Simulation summary

[rev-vdW-DF2 on r2SCAN+rVV10 geometries] amorphous Si4O5N2, reaction Si-N + HBr → Si-Br + H-N of one molecule with one Si-N bond, at one 1.62 Å bond picked for a low transition state, with the attacked Si bonded to 4 N, and the leaving N to 2 Si at an angle of 142° to the bond (remark: barely checked against measurements; a learned potential made the glass; probably about 0.2 eV too low, to judge by coupled cluster on molecules; the highest of 2 saddles; the attacked bond doesn't fully break): transition-state energy (relative to the free gas and the empty glass) = -0.17 eV, activation barrier (from the molecule's lowest state beside the bond) = 0.22 eV
[r2SCAN+rVV10] bare wurtzite ZnO(10-10), surface O atom (bonded to 3 Zn, and to Ti of the adsorbate; level with the adsorbate-free surface's top heavy atom; one of 2 alike) beside the adsorbed product of the step Ti(OiPr)4 → Ti(OiPr)3* + OiPr*, coverage 0.75 per nm² (remark: the product may have lower forms): shortest bond length O-Zn = 2.01 Å, longest bond length O-Zn = 2.09 Å, bond length O-Ti (to the adsorbate) = 1.96 Å
[r2SCAN molecular dynamics] pristine Mo(100) after an uptake of 10.1 F atoms nm⁻², recoil ejection of Mo from the surface, Mo kicked along the outward surface normal with 9.609 eV, bonded by 9 Mo-Mo and 2 Mo-F bonds, 1.43 Å beneath the topmost atom, 0.79 nm² supercell, T = 0 K, single trajectory: magnetic moment within the Mo's atomic spheres (at 119.91 fs) = 4.29 μB, magnetic moment within the Mo's atomic spheres (at 149.33 fs) = 4.38 μB, magnetic moment within the Mo's atomic spheres (at 188.56 fs) = 4.53 μB
[harmonic transition-state theory on RPBE//rev-vdW-DF2] reaction Ir(MeCp)(cod)* + O* → Ir(cyclo[C(CH2)CHCHCHCH])(cod)* + OH* on Ir(211) precovered with 7.7 O per nm², 1.82 nm² cell, cod: 1,5-cyclooctadiene (remark: an adsorbed state may be short-lived; may be too fast, as any rise to the separated fragments isn't counted): log10 of the forward rate constant in s⁻¹ (200 °C, per site at unit coverages) = 2.0, log10 of the forward rate constant in s⁻¹ (300 °C, per site at unit coverages) = 3.9, log10 of the forward rate constant in s⁻¹ (400 °C, per site at unit coverages) = 5.3
[r2SCAN+rVV10] a free-standing (0001) film of 7 cation layers cut from α (corundum, R-3c) Al2O3, indexed on a 4.8 × 4.8 × 13.0 Å cell, 2×2 cell, bare, doped with 1 Sc for Al per 78 Å² cell, dopants in the outermost cation layer (remark: not checked against measurements): mean effective coordination number of Sc = 3.0, mean bond length of Sc = 1.883 Å, mean Bader charge of Sc = 2.00 e, mean change in the bond vectors far from the dopants = 0.00 Å
[LAK ΔSCF on r2SCAN geometries] amorphous oxide with a metal composition of In:Ga:Zn = 1:3:2, In atom (with a share of the trapped electrons; neighbours O at 2.20, 2.23, 2.25 and 2.27 Å; nearest metal Ga at 2.69 Å; 4.38 Å from the defect) at interstitial H (charge -1; as a hydroxyl; nearest metals Ga at 2.4 Å, Ga at 2.7 Å, Ga at 2.7 Å, Zn at 2.7 Å and Zn at 2.7 Å) (remark: not checked against measurements; a learned potential made the glass; metals trap two of the electrons, and in HSE06 such forms are almost never as stable as charge +1; includes a lasting rearrangement of the glass; without the cell's charged background, about 0.2 eV higher per unit of positive charge): core-level In 3d binding-energy shift (relative to its element's mean in the defect-free film) = 0.02 eV
[r2SCAN+rVV10] O-precovered Ru(0001) (0.25 ML, hcp sites, 2×2), Br atom (bonded to Si, and to Ru of the surface; one of 3 alike) of intact adsorbed SiBr4, adsorption density 0.99 nm⁻² (remark: at best metastable, as a reacted form is lower): bond length Br-Si = 2.43 Å, bond length Br-Ru (to the surface) = 2.78 Å, height above the adsorbate-free surface's top heavy atom = 1.5 Å
[ωB97M-V/C-PCM//B3LYP-D4] aqueous-phase reaction in which the HO2⁻ anion oxidizes the Si-H bond of a Si(SiH3)3-H cluster used to model silicon, multistep oxidation pathway, [etchant] = 1 M, without additional explicit water (remark: this method missed its lab check; B3LYP-D4 and ωB97M-V disagree, so the saddle may be misplaced; probably too high, as this functional overestimates saddles with a long O-O bond; with so few waters the barrier may be far off): Gibbs energy barrier at 25 °C (largest rise from the reactants or any minimum reached first) = 80.1 kJ/mol, log10 of the Eyring rate per bond in s⁻¹ (25 °C, 1 mol/L of etchant) = -1.2
[r2SCAN on r2SCAN+rVV10 geometries] clean c-TaN(100) with a distorted structure, surface Ta atom (bonded to 5 N, and to Ge of the adsorbate; 0.6 Å below the adsorbate-free surface's top heavy atom) beside reacted GeCl4 (split into Cl2Ge (on Ta) and 2 × Cl (on Ta)), adsorption density 0.65 nm⁻² (remark: the thin slab distorts; the surface is metastable, as it has a lower form; other products may be lower): Bader charge of Ta (ground state) = 1.72 e, Bader charge of Ta (with the core hole, counting its charge) = 1.18 e
[r2SCAN] amorphous oxide with a metal composition of In:Ga:Zn = 3:1:2, O atom (bonded to 1 Ga and 2 Zn; 3.00 Å from the defect) at an O vacancy with one H 4.0 Å away (charge -1; as H on metal; the missing O was bonded to 2 In and 2 Zn; the metals nearest to the vacant site are In at 1.3 Å, In at 1.7 Å, In at 2.8 Å, Zn at 3.8 Å and Ga at 3.8 Å) (remark: not checked against measurements; a learned potential made the glass; metals trap two of the electrons, and in HSE06 such forms are almost never as stable as charge +1; without the cell's charged background, about 0.2 eV higher per unit of positive charge; with the core hole its sign may differ): initial-state O 1s binding-energy shift (relative to its element's mean in the defect-free film) = -0.06 eV, initial-state O 1s binding-energy shift (relative to the same atom without the defect) = -0.40 eV
[LAK ΔSCF on r2SCAN geometries] a-InGaO (In:Ga = 2:1), In atom (with a share of the trapped electrons; neighbours O at 2.13, 2.16, 2.19, 2.35 and 2.37 Å; nearest metal In at 3.14 Å; 1.92 Å from the defect) at an O vacancy (charge 0; the missing O was bonded to 4 In; nearest metals In at 1.7 Å, In at 1.9 Å, In at 2.3 Å, In at 2.4 Å and Ga at 3.5 Å) (remark: not checked against measurements; a learned potential made the glass; it may ionize in a larger cell): core-level In 3d binding-energy shift (relative to its element's mean in the defect-free film) = -0.47 eV
[r2SCAN] Ga1 N1, B-N pair (B(Ga)–N(i)), charge +2, Cs symmetry, local vibrational mode: the 3rd highest of 11: share of the mode's kinetic energy (on the defect's B) = 0.31, share of the mode's kinetic energy (on an N 1.47 Å from the defect's B) = 0.18, share of the mode's kinetic energy (on an N 1.46 Å from the defect's B) = 0.16, share of the mode's kinetic energy (on the defect's N) = 0.14, share of the mode's kinetic energy (on an N 1.40 Å from the defect's N, the higher in share of 2 such) = 0.09, share of the mode's kinetic energy (on an N 1.40 Å from the defect's N, the lower in share of 2 such) = 0.09
[PBEsol] anatase-type TiO2–GeO2 superlattice with (100) stacking, 2 and 1 cation planes in turn, stress-free, space group Imma, the ideal anatase cell's axes (remark: the same calculation in PBEsol on the r2SCAN+rVV10 structure missed its lab check): optical permittivity along a = 5.79, optical permittivity along b = 5.76, optical permittivity along c = 5.54
[optB86b-vdW on r2SCAN geometries] Al1 N2 Ti1 (I41/amd), substitutional Fe on the Ti site (Fe(Ti)), atomically ordered alloy (remark: not checked against measurements): solution energy (against bulk Fe and bulk Ti) = 3.59 eV
[r2SCAN] amorphous oxide with a metal composition of In:Ga:Zn = 2:1:2, H atom (neighbours Zn at 1.64 Å (which has 3 O), Zn at 1.80 Å (3 O); nearest O at 2.85 and 2.92 Å) at an O vacancy holding one H (charge 0; as H on metal; the missing O was bonded to 1 In and 3 Zn; nearest metals Zn at 1.8 Å, Zn at 2.3 Å, Zn at 2.3 Å, In at 3.1 Å and Zn at 3.6 Å) (remark: a learned potential made the glass; this form is never the stable one in HSE06): net s spin on the atom (in its PAW sphere) = 0.018 electrons
[transition-state theory on r2SCAN+rVV10] bixbyite In2O3(111) ALD starting surface with 3.4 bridging hydroxyls (OH) per nm², reaction (O)2InMe* + H2O → (O)2In(OH)* + CH4 (co-reactant's ligand exchange; following O-H* + InMe3 → O-InMe2* + CH4 and then O-H* + O-InMe2* → (O)2InMe* + CH4; the grafted In is bonded to three O of the surface), in-plane supercell area 1.78 nm² (remark: this method missed its lab check on barriers; the barrier may be largely the molecule's release from another site): log10 of the rate constant of crossing the barrier in s⁻¹ (from the adsorbed state, 400 °C) = 0.5
[r2SCAN+rVV10 on rescaled r2SCAN geometries] Ti5Si3 (P63/mcm), B migration by the interstitial mechanism (remark: not checked against measurements): migration barrier for diffusion in three dimensions (without zero-point energy) = 3.35 eV, migration barrier for diffusion in three dimensions (with zero-point energy from r2SCAN) = 3.31 eV
[optB88-vdW on rev-vdW-DF2 geometries] adsorbate-free rutile-type TiO2(110), ordered monolayer of the phosphonic acid C7H9O3P (R-PO(OH)2 → RPO3H* + H*, R = benzyl, H* on a surface anion) (remark: this kind of calculation missed its lab check; sensitive to the slab's thickness; at one density or more, not every molecule is bonded to the surface; at one density or more, protons moved, so the layer isn't quite the equation's product): packing density with the lowest energy per molecule (out of 2.61, 3.49 and 5.23) = 2.61 molecules/nm²
[RPBE//rev-vdW-DF2] Ni(C2H5)Cl on Al-terminated Ni2Al3(10-11) (remark: the same calculation in rev-vdW-DF2 missed its lab check): formation energy (against Ni(s), CH4(g), HCl(g) and H2(g)) = -0.62 eV
[CCSD(T)//ωB97X-D3(BJ)] gas-phase dissociative ionization e⁻ + ZnMe(NC4H8) → ZnMe⁺ + NC4H8 + 2 e⁻, ligand: pyrrolidino (remark: not checked against measurements): thermochemical threshold energy at 0 K = 10.42 eV
[HSE06 ΔSCF on r2SCAN+rVV10 geometries] hydroxylated m-HfO2(001) slab with 7.6 bridge-bonded OH per nm² of surface, C atom (in C5HF6O2; bonded to O and 2 C; one of 2 alike) of reacted hexafluoroacetylacetone (enol) (split into C5HF6O2 (on Hf) and H (on O)), adsorption density 0.95 nm⁻² (remark: its lab check passed, but had no case like this; other products may be lower; less sure, as electrons probably drifted into a level that the hole pulls down): core-level C 1s binding energy (from the vacuum level of the adsorbate-free surface, calibrated to one measured line) = 292.83 eV
[r2SCAN+rVV10 on rev-vdW-DF2 geometries] bare Ni(111), ordered monolayer of the phosphonic acid C11H25O3P (R-PO(OH)2 → RPO3H* + ½ H2, R = undecyl), 3.85 molecules per nm², 1 per cell (remark: not checked against measurements; uncertain by about 0.2 μB): change in the ferromagnetic slab's spin moment on coating = 0.2 μB per molecule
[HSE06] Al1 N1, substitutional Zr on the Al site (Zr(Al)), charge -1, spin 1, about C3v symmetry, nucleus: Al with 4 N at 1.86 to 1.93 Å, 2.84 Å from the atom with the most spin, mean of 3 alike (remark: the isotropic part lacks core polarization): isotropic ²⁷Al hyperfine coupling a = 1.54 MHz, axial ²⁷Al hyperfine coupling b (A∥ = a + 2b) = 0.76 MHz
[RPBE ΔSCF on r2SCAN+rVV10 geometries] pristine rhodium (111) substrate, Cl atom (bonded to W, and to 2 Rh of the surface; one of 2 alike) of intact adsorbed WCl5, adsorption density 1.01 nm⁻² (remark: its lab check passed, but had no case like this; includes a rearrangement of the slab; may be in another magnetic state; at best metastable, as a reacted form is lower): core-level Cl 2p3/2 binding energy (from the Fermi level, calibrated to one measured line) = 198.70 eV
[HSE06 on r2SCAN geometries] As1 Ga1 (F-43m), nickel interstitial at the As-core Lomer edge dislocation, Burgers vector 1/2⟨110⟩, line along ⟨110⟩, glide plane (001), core structure: 5/7 ring, one defect per 16.0 Å of line (remark: the same calculation in r2SCAN missed its lab check in Si; the crystal between the cell's cores is strongly sheared): binding energy to the dislocation (positive if they attract, charge 0) = 0.56 eV
[r2SCAN] inverse spinel Zn2SnO4 (P4122), substitutional Ta on the Zn site (Ta(Zn)), at the 4a Wyckoff position with 6 O nearest neighbours, average distance 2.13 Å (remark: a lower state may be missing; the spin is unsure): unpaired electrons (charge +3) = 0.0, unpaired electrons (charge +2) = 1
[LAK on r2SCAN geometries] amorphous In-Ga-Zn oxide (In:Ga:Zn = 3:2:1), O atom (of a hydroxyl; neighbours Ga at 1.96 Å (which has 4 O), Zn at 2.07 Å (4 O), Ga at 2.09 Å (4 O); H at 0.980 Å; 0.98 Å from the defect) at interstitial H (charge -1; as a hydroxyl; nearest metals Ga at 2.3 Å, Ga at 2.6 Å, Zn at 2.6 Å, Ga at 2.7 Å and In at 2.9 Å) (remark: such values missed their lab check; a learned potential made the glass; it may ionize in a larger cell; metals trap two of the electrons, and in HSE06 such forms are almost never as stable as charge +1): quadrupole coupling C_Q of ¹⁷O = -5.07 MHz, field-gradient asymmetry η = 0.23
[PBEsol on HSE06 geometries] α-quartz SiO2 (P3221), F on O's site next to Hf on Si's site, charge 0, spin 1/2, about C1 symmetry, nucleus: O with 2 Si at 1.61 to 1.62 Å, 1.61 Å from the atom with the most spin (remark: this charge is never the stable one): isotropic ¹⁷O hyperfine coupling a = -28.4 MHz, axial ¹⁷O hyperfine coupling b (A∥ = a + 2b) = -5.07 MHz, quadrupole coupling eQVzz/h of ¹⁷O = -5.22 MHz, net spin on the atom (in its Voronoi cell) = 0.032 electrons
[PBEsol] platinum at the coincidence interface joining Ru(0001) to bcc Ta(110), 1 solute per 0.76 nm², 6:5 surface unit cell match, twist angle 19.5°, Ta strain 0.2% and -1.8% (remark: the same calculation in r2SCAN missed its lab check; an idealized interface, with no sites tried inside the Ta; the conductor would break within itself first): Rice-Wang change in the work of separation per solute atom (negative if embrittling) (solute on the Ru fracture surface) = -0.21 eV
[r2SCAN+rVV10 with PBEsol's Born charges and ε∞] rutile-type TiO2 with 1 La and 1 P substituted on the Ti sublattice per 16-formula-unit cell, stress-free P1 phase, most stable arrangement tested, ideal rutile frame with a ≤ b, single-domain state at fixed strain and 0 K (remark: this method missed its lab check; the rutile cell is partly reconstructed; the rutile cell can't hold a distortion that may lower it; the cell is polar, so this may be a frozen ferroelectric's response; undoped rutile TiO2 comes out much too soft): lowest principal static permittivity = 37.8, middle principal static permittivity = 94.1, highest principal static permittivity = 107
[r2SCAN+rVV10] shorted metal-ferroelectric-metal structure of Pca2_1 Hf0.5Zr0.5O2(001) with Ti-terminated TiN(111) as top and bottom electrodes, 8 cation planes thick, ordered alloy, rock-salt TiN strained to fit the film, abrupt single-domain model, polarization counted from cubic fluorite, with Sc in place of all the outermost cations and 1/2 O removed for each outermost cation at its top interface, polarized away from the top interface, at the interface that the polarization points away from (remark: not checked against measurements; the film became distorted at an interface; the film reconstructed here): distance from the film's outermost cations to the electrode's first plane = 2.81 Å, buckling of the electrode's first plane = 0.09 Å, Bader charge of the nearer half of the electrode = 2.84 e/nm², mean Bader charge of the film's outermost O = -1.43 e, greatest height of the film's O beyond its outermost cations = 1.71 Å
[harmonic transition-state theory on r2SCAN+rVV10//rev-vdW-DF2] the reaction CHCCHCHCHC* → CCHCHCHCC* + H* on Al/Ru-terminated RuAl(110) (remark: the same calculation in rev-vdW-DF2 missed its lab check on barriers; the slab's lower magnetic state isn't used): log10 of the forward rate constant in s⁻¹ (200 °C) = 4.0, log10 of the forward rate constant in s⁻¹ (300 °C) = 5.7, log10 of the forward rate constant in s⁻¹ (400 °C) = 6.9, log10 of the backward rate constant in s⁻¹ (300 °C, per site at unit coverages) = 6.3